When ordered MgS₀.₂Te₀.₈ (space group I4̄m2) is calculated with HSEsol, the calculated E_gap is 2.91 eV.

When the (100) GaO surface (space group Immm) (9.8 Å slab) is calculated with LDA, the calculated E_gap is 0.70 eV.

We ran HSE12 on the (100) Zn₂HgTe₃ surface (space group I4̄m2) (8.8 Å slab) and found that its calculated E_gap is 2.20 eV.

We ran HSE on a slab model of the (010) surface of Hf₄O (approximately 14 Å thick, with Sn on the outermost Hf sites) and found that its calculated E_gap is 0.00 eV.